Relaxed structures from a DFT study of the reaction Cu(hfac)(vtms)* → Cu(hfac)* + vtms* on Al-terminated θ-CuAl2(001) precovered with 13.7 H per nm²

They can include metastable forms and reference structures, such as a clean host or a free molecule. Learned potentials proposed many of the starting structures, and made any amorphous part.

A slab (Al80Cu30H25), relaxed in rev-vdW-DF2 with the first 60 atoms held:
135
Lattice="13.5152 0 0 0 13.5152 0 0 0 27.5" pbc="T T F"
Al 2.275 0.068 6
Al 5.474 0.428 6
Al 13.447 2.275 6
Al 3.131 2.635 6
Al 7.681 2.771 6
Al 10.88 3.131 6
Al 5.338 4.978 6
Al 8.537 5.338 6
Al 13.087 5.474 6
Al 2.771 5.834 6
Al 10.744 7.681 6
Al 0.428 8.041 6
Al 4.978 8.177 6
Al 8.177 8.537 6
Al 2.635 10.384 6
Al 5.834 10.744 6
Al 10.384 10.88 6
Al 0.068 11.24 6
Al 8.041 13.087 6
Al 11.24 13.447 6
Cu 0 0 7.218
Cu 9.461 1.352 7.218
Cu 5.406 2.703 7.218
Cu 1.352 4.055 7.218
Cu 10.812 5.406 7.218
Cu 6.758 6.758 7.218
Cu 2.703 8.109 7.218
Cu 12.164 9.461 7.218
Cu 8.109 10.812 7.218
Cu 4.055 12.164 7.218
Al 3.987 0.924 8.435
Al 7.186 1.284 8.435
Al 11.736 1.419 8.435
Al 1.419 1.779 8.435
Al 9.393 3.627 8.435
Al 12.591 3.987 8.435
Al 3.627 4.122 8.435
Al 6.826 4.482 8.435
Al 1.284 6.33 8.435
Al 4.482 6.69 8.435
Al 9.033 6.826 8.435
Al 12.232 7.186 8.435
Al 6.69 9.033 8.435
Al 9.889 9.393 8.435
Al 0.924 9.529 8.435
Al 4.122 9.889 8.435
Al 12.096 11.736 8.435
Al 1.779 12.096 8.435
Al 6.33 12.232 8.435
Al 9.529 12.591 8.435
Cu 0 0 9.653
Cu 9.461 1.352 9.653
Cu 5.406 2.703 9.653
Cu 1.352 4.055 9.653
Cu 10.812 5.406 9.653
Cu 6.758 6.758 9.653
Cu 2.703 8.109 9.653
Cu 12.164 9.461 9.653
Cu 8.109 10.812 9.653
Cu 4.055 12.164 9.653
Al 5.594 0.386 10.698
Al 7.713 2.854 10.738
Al 2.593 10.368 10.731
Al 5.78 10.615 10.728
Al 11.196 13.424 10.724
Al 5.353 4.993 10.845
Al 8.527 5.332 10.829
Al 13.092 5.481 10.826
Al 0.425 7.983 10.775
Al 8.34 8.452 10.758
Al 0.091 11.221 10.795
Al 2.21 13.421 10.776
Al 13.471 2.297 10.878
Al 3.213 2.942 10.897
Al 10.91 3.132 10.871
Al 2.754 5.833 10.907
Al 4.918 8.064 10.873
Al 10.353 10.831 10.85
Al 8.189 13.045 10.879
Al 10.898 7.642 11.015
H 2.734 1.346 11.555
Cu 0.031 0.046 12.146
Cu 9.489 1.387 12.106
Cu 5.395 2.658 12.122
Cu 10.789 5.376 12.125
Cu 6.712 6.694 12.112
Cu 2.67 8.039 12.131
Cu 8.103 10.723 12.088
Cu 4.05 12.132 12.096
Cu 1.382 4.051 12.199
Cu 12.132 9.53 12.154
Al 11.858 11.923 12.823
Al 3.946 0.867 12.896
Al 7.222 1.282 12.896
Al 6.642 8.973 12.854
Al 6.322 12.243 12.88
Al 4 9.915 13.023
Al 11.774 1.408 13.06
Al 8.991 6.713 13.135
Al 1.013 9.534 13.08
Al 1.728 11.986 13.075
H 5.514 3.856 13.172
Al 12.681 4.121 13.162
Al 9.537 3.581 13.356
Al 1.496 6.252 13.425
Al 9.917 9.601 13.386
H 7.944 11.561 13.44
Al 1.122 1.873 13.531
Al 3.574 3.813 13.531
Al 4.53 6.966 13.451
H 13.469 7.029 13.587
H 12.847 9.179 13.56
H 7.852 3.757 13.656
H 3.974 5.42 13.778
H 2.68 1.155 13.947
H 6.661 0.034 13.983
H 12.157 2.771 14.013
Al 6.952 5.147 13.986
Al 11.921 6.516 13.983
H 9.244 8.112 13.987
H 5.464 9.622 13.97
H 10.624 12.17 13.968
Al 9.754 0.142 14.196
H 12.641 5.03 14.633
H 8.491 5.894 14.568
H 11.275 0.819 14.651
H 10.02 3.353 14.876
H 4.725 7.556 14.93
H 10.1 10.132 14.888
H 3.467 3.213 15.007
H 1.925 6.131 14.966
H 0.658 1.969 15.063
H 11.347 7.285 15.251
H 6.147 5.005 15.35
H 8.838 13.456 15.477
